Simulation summary

HISS run on V_Ga near the HfO2/GaN(0001) interface, 3.5 Å into GaN from interface 1, Ga-face GaN (0001) / HfO2, 4-fold N coordination (remark: one site in one model; a metastable level in HSE06; a broken-symmetry spin state; the same calculation in HSE06 missed its lab check) finished: thermodynamic charge transition level ε(0/-1) referenced to the GaN valence band maximum = 1.51 eV
r²SCAN+rVV10 run on SiOₓ (amorphous, x = 1.5, cell formula Si44O66), one He atom, solute at rest in its lowest-energy site in one amorphous cell, centred 3.01 Å from the nearest atom of the solute-free host, minimum solute–host separation r(He–O) = 3.02 Å (remark: the glass is a bond-switching model) finished: atoms-in-molecules (AIM) charge on helium = -0.01 e, maximum atomic displacement of the glass = 0.02 angstrom, strain energy E_strain of the host glass = 0.00 eV
r²SCAN with semicore states run on amorphous In-Ga-O with In:Ga = 1:2, O atom (bonded to 3 Ga at 1.83 to 1.93 Å), quenched sample no. 5, free of defects (remark: such values missed their lab check; a learned potential made the glass) finished: C_Q (e²qQ/h) of ¹⁷O = 6.36 MHz
r²SCAN+rVV10 run on α-quartz SiO2(0001) with 9.7 geminal silanols per nm², band of the Si-O stretch of OH bonded to Si (3 modes per cell) at the reacting site before the step O-H* + SiMe3(NMe2) → O-SiMe3* + HNMe2, cell area 1.4 nm² (remark: not checked against measurements; less sure, as it couples to atoms that were held) finished: IR intensity per cell with the field normal to the surface = 91 km/mol